1. Zn3CdS3Se [Cm, No. 8], P substituting for S (P_S) (site 2 of 6), 8.33% P doping: PBE+D3(BJ) (remark: doubtful) total spin moment per cell 0.103 μB, largest atomic spin magnetic moment 0.058 μB
2. CaCH2O3Cl [C2/m], neutral Cl vacancy, 32-atom cell: PBE+D3(BJ) total spin moment per cell 1 μB, largest atomic spin magnetic moment 0.060 μB
3. Pd3P2S8 (palladium thiophosphate) [P-3m1, No. 164], neutral P vacancy defect (v_P), 26-atom host supercell: PBE+D3(BJ) (remark: doubtful: the moment doesn't fit the electron count, so bands are partly filled on this k-mesh) total spin moment per cell 0.875 μB, largest atomic spin magnetic moment 0.189 μB
4. anatase-type tin dioxide, neutral Sn vacancy defect (v_Sn), 30-atom host supercell: DFT (PBEsol) total spin moment per cell 4 μB, largest atomic spin magnetic moment 0.710 μB
5. orthorhombic perovskite barium zirconium sulfide, neutral S vacancy defect (v_S) (next to 1 Zr), 40-atom host supercell: r2SCAN meta-GGA (remark: doubtful: the moment doesn't fit the electron count, so bands are partly filled on this k-mesh) total spin moment per cell 1.093 μB, largest atomic spin magnetic moment 0.144 μB
6. SnZn4SiO8 [I-4, No. 82], neutral Zn vacancy defect (v_Zn), 28-atom host supercell: DFT (PBE) total spin moment per cell 2 μB, largest atomic spin magnetic moment 0.255 μB
7. AgLiCl2 [P3m1, No. 156], neutral Cl vacancy defect (v_Cl) (next to 3 Ag and 1 Li), 36-atom host supercell: DFT (PBE) (remark: doubtful: the moment doesn't fit the electron count, so bands are partly filled on this k-mesh) total spin moment per cell 0.748 μB, largest atomic spin magnetic moment 0.086 μB
8. SnZrHf2O8 [Pmmm, No. 47], neutral Hf vacancy defect (v_Hf) (site 2 of 2), 24-atom host supercell: DFT (PBEsol) total spin moment per cell 3.999 μB, largest atomic spin magnetic moment 0.627 μB
9. TaSrNO2 [C2/m, No. 12], neutral O vacancy defect (v_O) (site 4 of 4), 40-atom host supercell: r2SCAN meta-GGA (remark: doubtful: the moment doesn't fit the electron count, so bands are partly filled on this k-mesh) total spin moment per cell 0.815 μB, largest atomic spin magnetic moment 0.050 μB
10. ordered In0.75Ga0.25N [P3m1, No. 156], neutral N vacancy defect (v_N) (site 2 of 4), 32-atom host supercell: DFT-LDA (remark: doubtful) total spin moment per cell 0.000 μB, largest atomic spin magnetic moment 0.000 μB
11. ordered MgSe0.25Te0.75 [P-4m2, No. 115], Cl substituting for Se (Cl_Se), 1 out of 4: DFT (PBEsol) (remark: doubtful) total spin moment per cell 0.126 μB, largest atomic spin magnetic moment 0.003 μB
12. Ta2LiNaO6 [R3, No. 146], Sn substituting for Ta (Sn_Ta) (site 2 of 2), 1 out of 8: DFT (PBE) (remark: doubtful) total spin moment per cell 0.992 μB, largest atomic spin magnetic moment 0.110 μB
13. AlVLi2O4 [P2/m, No. 10], neutral vanadium vacancy defect (Va_V), 32-atom host supercell: DFT (PBE) total spin moment per cell 3 μB, largest atomic spin magnetic moment 1.197 μB
14. Al2Ga2As3Sb [R3m, No. 160], neutral As vacancy defect (v_As) (next to 4 Al), 32-atom host supercell: DFT-LDA (remark: doubtful) total spin moment per cell 0.000 μB, largest atomic spin magnetic moment 0.000 μB
15. OsSi (osmium monosilicide) [R3, No. 146], Ir substituting for Os (Ir_Os) (site 2 of 2), doped with 12.5% iridium and biaxially strained by +1% in the (111) plane: DFT (PBEsol) (remark: doubtful: the moment doesn't fit the electron count, so bands are partly filled on this k-mesh) total spin moment per cell 0.884 μB, largest atomic spin magnetic moment 0.144 μB
16. CrNaSe2 [R-3m, No. 166], Pt substituting for Cr (Pt_Cr), 14.3% Pt doping: RPBE total spin moment per cell 19 μB, largest atomic spin magnetic moment 3.378 μB
17. ordered Ge0.5Si2.5N4 [Pm, No. 6], C substituting for N (C_N) (site 7 of 8), 1 out of 16: DFT (PBEsol) total spin moment per cell 0.999 μB, largest atomic spin magnetic moment 0.341 μB
18. Sn2SO3 [R-3m, No. 166], neutral Sn vacancy defect (v_Sn) (6-fold site), 24-atom host supercell: WC total spin moment per cell 3.998 μB, largest atomic spin magnetic moment 0.504 μB
19. AlGaIn2N4 [Pm, No. 6], neutral Ga vacancy defect (v_Ga), 32-atom host supercell: MS2 total spin moment per cell 3 μB, largest atomic spin magnetic moment 0.459 μB
20. rhombohedral lanthanum aluminate [R-3c, No. 167], Fe substituting for Al (Fe_Al), 1 out of 8: DFT (PBEsol) total spin moment per cell 1 μB, largest atomic spin magnetic moment 0.892 μB
21. WVS2Te2 [P3m1], Br substituting for Te (next to 3 V), 1 in 8: PBE+D3(BJ) total spin moment per cell 1.673 μB, largest atomic spin magnetic moment 0.373 μB
22. Mg3BN3 [P63/mmc], Zn substituting for B, 1 out of 8: DFT-LDA (remark: doubtful) total spin moment per cell 0.000 μB, largest atomic spin magnetic moment 0.000 μB
23. tetragonal silicon disulfide [I-42d, No. 122], As substituting for S (As_S), 6.25% As doping: DFT-LDA total spin moment per cell 1 μB, largest atomic spin magnetic moment 0.783 μB
24. Al5ScN6 [R3, No. 146], neutral N vacancy defect (v_N) (site 2 of 4), 24-atom host supercell: mBJ total spin moment per cell 1 μB, largest atomic spin magnetic moment 0.306 μB